Formula & Space group & Case & Functional & Remark & Result \\
\hline
tetragonal HfSiO$_4$ & I4$_1$/amd & hydrogen interstitial (H$_\text{i}$), charge 0, spin 1/2, about C2 symmetry, nucleus: H with 2 Si at 1.91 Å and 4 O at 1.92 to 2.04 Å, part of the defect and with the most spin & HSE06 & this charge is never the stable one & ¹H isotropic hyperfine coupling constant 1236 MHz; ¹H dipolar hyperfine coupling T (A∥ = a$_{iso}$ + 2T) -6.01 MHz; Voronoi spin population of the atom 0.594 electrons; s contribution to the site's PAW-sphere spin magnetisation 0.322 electrons; integrated p spin density inside the atomic PAW sphere 0.002 electrons \\
diamond cubic Si & Fd-3m & Ge on Si's site next to interstitial H, charge 0, spin 1/2, about C3v symmetry, nucleus: H with 1 Si at 1.58 Å and 1 Ge at 1.71 Å, part of the defect, 1.71 Å from the atom with the most spin & PBEsol on HSE06 geometries & this charge is never the stable one; probably depends on the cell's size & ¹H isotropic hyperfine coupling constant -14.6 MHz; ¹H dipolar hyperfine coupling T (A∥ = a$_{iso}$ + 2T) 6.75 MHz; Voronoi spin population of the atom 0.048 electrons \\
h-BN & P63/mmc & interstitial H next to interstitial H, at the measured lattice, charge -1, spin 1/2, about C2h symmetry, nucleus: H with 1 H at 0.97 Å and 1 B at 1.41 Å, part of the defect and with the most spin, mean of 2 alike & r2SCAN on HSE06 geometries & this charge is never the stable one & ¹H isotropic hyperfine coupling constant 305 MHz; ¹H dipolar hyperfine coupling T (A∥ = a$_{iso}$ + 2T) 20.5 MHz; Voronoi spin population of the atom 0.201 electrons \\
4H-SiC & P6$_3$mc & hydrogen–vacancy defect pair (H$_\text{i}$–V$_\text{Si}$), 4H polytype, charge -1, spin 1, on the hexagonal site of Si, about C3v symmetry, nucleus: H with 1 C at 1.10 Å, part of the defect, 2.49 Å from the atom with the most spin & DD-PBE0 on HSE06 geometries & - & ¹H isotropic hyperfine coupling constant 0.01 MHz; ¹H dipolar hyperfine coupling T (A∥ = a$_{iso}$ + 2T) 0.58 MHz; Voronoi spin population of the atom 0.037 electrons \\